Calculated properties

c-indium oxide, In-site vacancy next to a F-on-O substitution, charge -1, spin 1/2, on the In site with 6 O at a mean 2.19 Å, about C1 symmetry, nucleus: In with 6 O at 2.11 to 2.27 Å, 2.27 Å from the atom with the most spin by HSE (remark: this charge is never the stable one; the isotropic part lacks core polarization) => isotropic part of the ¹¹⁵In hyperfine interaction -60.6 MHz, anisotropic ¹¹⁵In hyperfine interaction constant b (A∥ = a + 2b) -2.40 MHz
InGaZnO4 (P2/m), vacancy of O next to a vacancy of Zn, Ga and Zn ordered in rows, charge +1, spin 1/2, on the O site with 2 Ga and 2 Zn at a mean 1.99 Å, about C1 symmetry, nucleus: In with 6 O at 2.13 to 2.23 Å, 2.22 Å from the atom with the most spin by DD-PBE0 on HSE06 geometries (remark: the isotropic part lacks core polarization) => isotropic part of the ¹¹⁵In hyperfine interaction -161 MHz, anisotropic ¹¹⁵In hyperfine interaction constant b (A∥ = a + 2b) 1.16 MHz